First-principles data

HISS run on oxygen vacancy near the Si2N2O/Si(001) interface, depth 1.8 Å from interface 2 into amorphous Si2N2O, site bonded to 2 Si, EF at VBM(Si), relative to gas-phase O2 molecules (remark: one site in one model; not checked against measurements) finished: formation energy, charge state +2 = 5.01 eV, formation energy, charge state 0 = 6.00 eV